Computed values

According to DD-PBE0 on HSE06 geometries, interstitial Fe in zinc-blende GaAs [F-43m] (charge +1, spin 3/2, about C3v symmetry, nucleus: As with 4 Ga at 2.47 to 2.49 Å and 1 Fe at 2.88 Å, 2.88 Å from the atom with the most spin, mean of 3 alike) has a quadrupole coupling constant e²qQ/h of ⁷⁵As of 35.3 MHz and a N↑ − N↓ in the atom's Voronoi cell of -0.005 electrons.